r²SCAN gives the (100) surface of L21 LaAg2In (outermost layer LaIn, subsurface 2 Ag) a work function of 3.20 eV.
r²SCAN gives the (110) surface of Ti3AlN (Pm-3m) (ending in TiAlN over 2 Ti) a work function of 3.63 eV.
r²SCAN gives the (10-10) surface of Pt2ZrAl (P63/mmc) (ending in Pt2Zr over Pt2Zr) a work function of 4.07 eV.
r²SCAN predicts that the (100) surface of B19 TiPd (Pmma) (outermost layer TiPd, subsurface TiPd) has a work function of 4.15 eV.
r²SCAN predicts that the (100) surface of pentavanadium trisilicide (I4/mcm) (outermost layer V, subsurface Si) has a work function of 3.56 eV.
r²SCAN predicts that the (100) surface of La5Pt2O12 (C2/m) (outermost layer 2 La, subsurface 2 O) has a work function of 2.96 eV.
r²SCAN gives the (100) surface of Ca2Au (Pnma) (outermost layer Ca, subsurface 2 Au) a work function of 2.67 eV.
r²SCAN gives the (103) surface of PrRh2Ge2 (I4/mmm) (ending in Rh over Ge) a work function of 4.09 eV.
r2SCAN+rVV10 predicts that the (010) surface of CuTiSn2S5 (Cmc21) (outermost layer S, subsurface S and Cu) has a work function of 4.55 eV.
r²SCAN predicts that the (100) surface of MnFe5 (Amm2) (ending in 3 Fe over MnFe2) has a work function of 4.89 eV.
r²SCAN predicts that the (010) surface of Mn3Pd7 (C2/m) (ending in Mn3Pd7 over Mn3Pd7) has a work function of 4.56 eV.
r²SCAN gives the (102) surface of YScCu2As4 (P4mm) (ending in Cu over YAs) a work function of 4.11 eV.
r²SCAN predicts that the (100) surface of Sc5Ag4In (P4/mmm) (outermost layer 5 Sc, subsurface Ag4In) has a work function of 3.36 eV.
r²SCAN gives the (10-11) surface of γ-Ni31Si12 (outermost layer a half layer of Ni, subsurface NiSi) a work function of 4.76 eV.
r2SCAN+rVV10 predicts that the (100) surface of BaBi2 (P21/m) (outermost layer Ba, subsurface Bi) has a work function of 2.11 eV.
r²SCAN predicts that the (201) surface of AgCu3F6 (C2/m) (ending in 3 F over AgCu3) has a work function of 4.64 eV.